Crystal & Symmetry & Case & Theory & Remark & Result \\
\hline
rhombohedral LaAlO₃ & - & substitutional Bi impurity at the La site & DFT-HSE06 & spin-orbit coupling matters here, and is left out; r2SCAN misplaces the host's 4f levels; a less sure level; a charge may not be stable; the host's gap may be too narrow & ε(0/-1) − Ev 4.96 eV; Ec − ε(0/-1) 0.52 eV; ε(-1/-2) − Ev 5.17 eV; Ec − ε(-1/-2) 0.31 eV \\
rock-salt MgO & - & complex formed by a substitutional Ga impurity at the Mg site and a H interstitial defect, ground-state configuration in each charge state & DD-r2SCAN & the pair may not be bound; not checked against measurements & ε(+2/0) − Ev 5.34 eV; shift per unit pressure of the (+2/0) defect level measured from the valence band edge, ET − EV 19 meV/GPa; d[EC − ε(+2/0)]/dP 46 meV/GPa \\
cubic Dy₂O₃ & - & substitutional vanadium impurity at the Dy site, 24d site, 6-fold O coordination, mean distance 2.28 Å & DFT-HSE06 & less sure for a partly filled d or f shell; the host's gap may be too narrow; this method missed its lab check & ε(+2/+1) − Ev 1.87 eV; Ec − ε(+2/+1) 3.59 eV; ε(+1/0) − Ev 2.70 eV; Ec − ε(+1/0) 2.77 eV; ε(0/-1) − Ev 4.45 eV; Ec − ε(0/-1) 1.02 eV \\
rock-salt PbSe & Fm-3m & Gd on Pb's site & DD-RSH-CAM + a hydrogenic model with r2SCAN's band mass & spin-orbit coupling matters here, and is left out; this method missed its lab check; 4f levels left out & ε(+1/0) − Ev 0.54 eV; Ec − ε(+1/0) 0.00 eV \\
rhombohedral YOF & No. 166 & substitutional Fe impurity at the Y site & r2SCAN with HSE06 band edges & less sure for a partly filled d or f shell; a charge may not be stable; the host's gap may be too narrow; this method missed its lab check & ε(+1/0) − Ev 1.16 eV; Ec − ε(+1/0) 5.48 eV \\
Al7BN8 & Cm & Re on B's site, an ordered alloy & G₀W₀@r2SCAN + r2SCAN relaxation energies & spin-orbit coupling matters here, and is left out; less sure for a partly filled d or f shell; a charge may not be stable; an unsure finite-size correction; the host's gap may be too narrow; not converged with the cell's size; not checked against measurements & ε(+4/+3) − Ev 0.28 eV \\
HfZrO4 & Pc & N on O's site next to Y on Zr's site, an ordered alloy, in its lowest form at each charge & DFT-r2SCAN & not checked against measurements & ε(+1/0) − Ev 1.24 eV; shift per unit pressure of the (+1/0) defect level measured from the valence band edge, ET − EV -8 meV/GPa; d[EC − ε(+1/0)]/dP 21 meV/GPa \\
tetragonal ordered Ga₀.₅Al₀.₅Sb & No. 115 & substitutional Li impurity at the Al site, chemically ordered alloy & r2SCAN+rVV10 with HSE06 band edges + a hydrogenic model with r2SCAN's band mass & spin-orbit coupling matters here, and is left out & ε(0/-1) − Ev 0.02 eV; Ec − ε(0/-1) 1.07 eV; ε(-1/-2) − Ev 0.09 eV; Ec − ε(-1/-2) 1.01 eV \\
single Ag impurity atom in glassy SiO₂ with 1 OH group to 6 Si & - & mean of per-cell minimum-energy sites & DFT-r2SCAN & not checked against measurements; the glass is a bond-switching model; an electronic state is unsure; inside a band & ε(+2/+1) − Ev -0.83 eV \\
4H-SiC & - & complex formed by a Si-on-C antisite and a Si-on-C antisite, ground-state configuration in each charge state & DD-r2SCAN & not checked against measurements & ε(+2/+1) − Ev 0.93 eV; shift per unit pressure of the (+2/+1) defect level measured from the valence band edge, ET − EV 14 meV/GPa; d[EC − ε(+2/+1)]/dP -11 meV/GPa \\
single Ag atom inserted into an amorphous SiN:H network with 20 at.% H & - & mean of per-cell minimum-energy sites & HSE06 on r2SCAN geometries & not checked against measurements; the glass is a bond-switching model; the guest binds to a flaw of the glass in some cells; charge or spin leaves the guest in some cells & ε(+2/+1) − Ev 0.02 eV \\
WSe₂ (2H, freestanding monolayer, 2% biaxial compression) with Ti in place of one W atom & - & - & DFT-HSE06 & such values missed their lab check & ε(+1/0) − Ev -0.11 eV; Ec − ε(+1/0) 2.26 eV; vacuum-aligned ε(+1/0) -5.51 eV; ε(0/-1) − Ev 0.72 eV; Ec − ε(0/-1) 1.43 eV; vacuum-aligned ε(0/-1) -4.68 eV \\